Simulation summary

crystal, symmetry, case, functional, substitution energy [eV]
Rh₆NbHf, #187, "Ru atom occupying a Rh lattice site (Ru_Rh) (site 2 of 2), on 1 of 18 sublattice sites", DFT-HSE06, 0.67